Computed values

* *MoOF₄ → *MoOF₃ + *F on Mo(110) predosed with hydrogen to 10.7 atoms nm⁻², periodic surface cell of 1.12 square nanometres: RPBE//rev-vdW-DF2 (remark: the saddle is mainly another motion than the bond's breaking) activation energy from the adsorbed reactant 0.32 eV, E_TS − E(gas-phase reactant) -1.02 eV, transition-state energy relative to that on the clean surface, both referenced to the gas phase 0.62 eV
* conversion of adsorbed CH₃OH to adsorbed CH₃O plus adsorbed hydrogen on Ru(101̄5) covered beforehand by 2.2 TMM per nm², 1.35 nm² cell, tmm: trimethylenemethane: RPBE//rev-vdW-DF2 (remark: the layer has a lower arrangement that the search missed; counts from the reactant's rearranged layer; the top may be too high, as its layer is in a higher form than the reactant's; the search may have missed a lower arrangement of the layer) transition-state energy relative to that on the clean surface, both referenced to the gas phase 0.06 eV
* polar orthorhombic (Pca21) ZrO2 with N on 3.12% of the anion sites and H on 3.12% of the anion sites, stress-free, Zr32O60N2H2 cell, lowest unconstrained path found for polarization reversal in 32 formula units: r2SCAN meta-GGA (remark: not checked against measurements; its saddle is one of uniform reversal) ferroelectric switching barrier 34.5 meV per formula unit
* Cl/Ge(001)-(2×1), reaction SiH2Cl2(g) + Cl* → H* + SiHCl3(g) (exchange with a surface group; the two bonds swap partners) at a surface Sn atom next to Ge, 2.56 nm² simulation cell: r2SCAN+rVV10 (remark: not checked against measurements) forward reaction barrier from the adsorbed state 1.22 eV, transition-state energy relative to the separated reactants 0.94 eV, reverse barrier from the adsorbed products 1.41 eV, max(E_j − E_i) over all states i and later states j of the reaction path, including the desorbed state 1.22 eV
* a Si vacancy near the interface of Si4O5N2 on Si(001), 2.1 Å into the Si from interface 1, at a site bonded to 4 Si: r2SCAN meta-GGA (remark: one site in one model; shallow levels aren't counted; a nearby site is lower; a lower state of another sort isn't counted; a broken-symmetry spin state) energetically favored charge state with E_F at the VBM of silicon 0.00 e, q at E_F = E_CBM of Si -1 e
* HfCp(NH)Cl adsorbed on Hf/N-terminated HfN(100): rev-vdW-DF2 q_Bader(ads) -0.64 e, work function change upon adsorption at one adsorbate per 1.03 nm² 0.15 eV, top harmonic vibrational frequency of the adsorbed species 3437 cm-1
* gaseous Sc(iPr)Cl2, name: dichloro(isopropyl)scandium: PBE0-D3(BJ)//ωB97X-D3(BJ) (remark: not checked against measurements) vertical IP 8.64 eV, ionization energy (adiabatic, cation rearranged) 7.83 eV, EA (vertical) 0.74 eV, adiabatic EA with rearrangement of the anion 1.17 eV, VDE of the anion after isomerisation 1.58 eV
* zinc-blende GaP in F-43m, Cd on Ga's site, in its lowest form at each charge: HSE06 hybrid DFT (remark: not checked against measurements) formation enthalpy change ΔH_f of the defect (q = -1, E_F = E_VBM) at -1.5% hydrostatic volumetric strain 74 meV, formation enthalpy change ΔH_f of the defect (q = -1, E_F = E_VBM) at +1.5% hydrostatic volumetric strain -72 meV, E_form(ε_biax = -2%) − E_form(ε_biax = 0), (001) plane, q = -1, E_F = E_V 24 meV, E_form(ε_biax = +2%) − E_form(ε_biax = 0), (001) plane, q = -1, E_F = E_V -253 meV, ΔE^f (q = -1, E_F = E_v, σ ∥ [110], ε = -1%) -34 meV, ΔE^f (q = -1, E_F = E_v, σ ∥ [110], ε = +1%) -62 meV
* bilayer of GaSe-type GaInS2 (S-Ga-In-S from the bottom) on GaSe-type GaInS2 (S-In-Ga-S from the bottom) with its upper layer shifted 1/6 of the cell's long diagonal from AbbA AbbA stacking, sites lettered from the bottom, anions in capitals, AbbA BccB is at 1/3: r2SCAN+rVV10 (remark: not checked against measurements) sliding energy measured from the AbbA BccB registry 48.98 meV per unit cell, d_int (distance between the layers' facing atomic planes) 3.533 Å, out-of-plane potential difference (top minus bottom, in vacuum) 0.5 mV
* bare GaN(10-10), C atom (bonded to H and 2 C, and to Ga of the surface; one of 2 alike) of intact adsorbed MgCp2, coverage 1.01 per nm²: HSE06 ΔSCF on r2SCAN+rVV10 geometries (remark: not checked against measurements; partly dissociated, with a bond stretched by over 18%) shift in carbon 1s binding energy from that of carbon bonded to H, 2 C and Mg in gaseous bis(cyclopentadienyl)magnesium -0.68 eV
* F at the Σ11 (332)[11̄0] symmetric tilt grain boundary of fcc Cu, solute on the most highly compressed Cu site, 1.20 nm² of boundary per solute atom: r2SCAN meta-GGA (remark: this method missed its lab check) energy of the segregated solute minus that of the solute on a substitutional site in bulk Cu -0.04 eV
* reaction Al(EtCp)I* → AlI* + (EtCp)* on Al-terminated NiAl(100): r2SCAN+rVV10//rev-vdW-DF2 (remark: the same calculation in rev-vdW-DF2 missed its lab check; an adsorbate's ring lies on the surface, and has nearly left its metal; the barrier may be far too high, as the path may not begin at the reactant's lowest pose) activation energy from the adsorbed reactant 0.52 eV
* TaCl* → Ta* + Cl* on Si-terminated TaSi₂(101̄2) with 15.7 Si/nm² preadsorbed, periodic surface cell of 1.53 square nanometres: harmonic transition-state theory on optB88-vdW//rev-vdW-DF2 (remark: the same calculation in rev-vdW-DF2 missed its lab check on clean surfaces' barriers; the surface itself rearranges; the layer rearranges into a lower form than its reference; an adsorbed state may be short-lived; the layer has a lower arrangement that the search missed; the layer rearranges into a higher form than its reference, and a lower one may exist; the layer is metastable; only an estimate, as no saddle converged) log10(k_rev/s⁻¹) at 300 °C, per site at unit coverages 8.4
* clean NiSi(010) (Pnma setting, b the shortest axis), C atom (in C2H6N; bonded to 3 H and N; one of 2 alike) of reacted Ta(NMe2)5 (split into C8H24N4Ta (on Ni and Si) and C2H6N (on Ni and Si)), areal coverage of 0.44 per square nanometer: r2SCAN ΔSCF on r2SCAN+rVV10 geometries (remark: its lab check passed, but had no case like this; the thin slab distorts; the surface is metastable, as it has a lower form; other products may be lower) C 1s core-level binding energy relative to E_F (calibrated against one experimental peak) 285.73 eV
* O interstitial in amorphous Ga-Zn-O (Ga:Zn = 2:1), mean across sites: HISS + transition-state theory with r2SCAN prefactors (remark: a learned potential made the glass; not checked against measurements; it may sooner change its charge at most sites; a lower hop is often missed) log₁₀(k/s⁻¹) for lowest-barrier transfer of the O–O bond to a new O pair, q = 0, 100 °C -9.9, log₁₀(k/s⁻¹) for lowest-barrier transfer of the O–O bond to a new O pair, q = 0, 250 °C -3.3, log₁₀(k/s⁻¹) for lowest-barrier transfer of the O–O bond to a new O pair, q = 0, 400 °C 0.3
* clean a-Al₂O₃, ligand transfer O* + SF4 → O-SF3* + F*, which hands F to a top Al atom (originally bonded to 3 O), in-plane supercell area: 1.11 nm2: ωB97M-V//r2SCAN+rVV10 (remark: not checked against measurements; one patch of a glass that a learned potential made) reaction energy from the separated reactants to the product -2.24 eV
* β-Ga₂O₃, Sr on the Ga site, q = -1 defect at the Ga(oct) position: HSE06 (partly with r2SCAN force constants) + T-matrix (remark: not checked against measurements; the defect's scattering is probably a little low; a charged defect's resonance can depend on the cell's size) first (lowest) phonon-scattering resonance frequency, from phase shifts, whether sharp or broad 2.2 THz
* V_O–H pair near the orthorhombic Hf₀.₅Zr₀.₅O₂(100)/amorphous SiO₂ heterointerface, depth into orthorhombic Hf₀.₅Zr₀.₅O₂ from interface 2: 0.3 Å: HSE06 hybrid DFT (remark: one site in one model; the defect moves or rebonds away from this site; the passivant doesn't stay bonded at the defect; a nearby site is lower; a lower state of another sort isn't counted; includes a wider rearrangement of the stack; its depth differs with its charge; not checked against measurements) binding energy (positive if bound) relative to interstitial H 2.8 Å into the amorphous SiO2 (Fermi level at the VBM of orthorhombic Hf0.5Zr0.5O2) -0.29 eV, binding energy (positive if bound) relative to interstitial H 2.8 Å into the amorphous SiO2 (Fermi level at mid-gap of orthorhombic Hf0.5Zr0.5O2) -0.29 eV
* P_Se in freestanding 1L WSe₂ (2H phase, biaxial strain ε = −2%): dielectric-dependent range-separated hybrid r2SCAN most stable charge state for E_F at midgap -1 e, maximum stable charge state 0.00 e, q_min (stable charge states) -1 e
* vacancy-compensated Sc-doped ZrO₂ in the antipolar Pbca structure, 12.5% Sc on cation sites, 3.12% V_O on O sites, ε_xx = ε_yy = +2% referred to the polar phase's (111) plane, this phase's own lowest-energy orientation, one SQS realization, Zr₂₈Sc₄O₆₂: r2SCAN+rVV10 unit-cell volume per cation site 34.35 Å3, mean biaxial stress (tension positive) 6.2 GPa
* amorphous mixed oxide of indium, gallium and zinc in the atomic proportions 1:4:1, In atom (neighbours O at 2.10, 2.15, 2.21 and 2.58 Å; nearest metal Ga at 2.98 Å; 3.49 Å from the defect) with the most spin in its sphere at an O vacancy holding one H (charge 0; as H on metal; the missing O was bonded to 3 Ga and 1 Zn; nearest metals Ga at 1.7 Å, Ga at 1.9 Å, Ga at 2.5 Å, Zn at 2.7 Å and Ga at 3.6 Å): HSE06 on r2SCAN geometries (remark: a learned potential made the glass; it may ionize in a larger cell; this form is never the stable one in HSE06) l = 0 component of the spin population in the atom's PAW augmentation sphere 0.229 electrons, p-orbital spin population in the atom's PAW sphere 0.059 electrons, d component of the site-projected spin magnetisation (PAW sphere) 0.008 electrons
* SiO₂(101) (α-cristobalite, 4.9 single silanols/nm²), reaction O-SiH(NMe2)2* + Me2NNH2 → O-SiH(NMe2)(NHNMe2)* + HNMe2 (co-reactant's ligand exchange; following O-H* + SiH(NMe2)3 → O-SiH(NMe2)2* + HNMe2; the grafted Si is bonded to one O of the surface), computational cell spanning 1.63 nm^2: HSE06-D3(BJ)//r2SCAN+rVV10 (remark: r2SCAN+rVV10 missed its lab check on barriers; a higher saddle may lie on the way) barrier height ΔE‡ referenced to the adsorbed reactant state 1.35 eV, transition-state energy relative to the separated reactants 0.28 eV, reverse barrier from the adsorbed products 0.99 eV
* gaseous Zr(tBu)(OMe)3, name: (tert-butyl)trimethoxozirconium: G0W0@ωB97X-D3(BJ)//ωB97X-D3(BJ) (remark: not checked against measurements) E_B of occupied level 1 (numbered from the HOMO, degenerate levels grouped) 7.8 eV, E_B of occupied level 2 (numbered from the HOMO, degenerate levels grouped) 10.1 eV, E_B of occupied level 3 (numbered from the HOMO, degenerate levels grouped) 10.5 eV, E_B of occupied level 4 (numbered from the HOMO, degenerate levels grouped) 11.0 eV, E_B of occupied level 5 (numbered from the HOMO, degenerate levels grouped) 11.3 eV, E_B of occupied level 6 (numbered from the HOMO, degenerate levels grouped) 12.7 eV
* Hf₀.₇₅Zr₀.₂₅O₂ (polar orthorhombic Pca2₁) doped with Ba on 3.12% of the cation sublattice and charge-balanced by vacancies on 1.56% of O sites, no applied stress, Hf₂₃Zr₈BaO₆₃ quasirandom supercell (one configuration), homogeneous reversal via polar-spacer layer interchange: r2SCAN meta-GGA (remark: the same calculation in r2SCAN+rVV10 missed its lab check; another path to the same state is lower; real films switch at far lower fields) forward-switching intrinsic E_c, from the steepest gradient of the energy–polarization path 12.4 MV/cm, intrinsic coercive field from max. dE/dP along the path, backward switching 11.1 MV/cm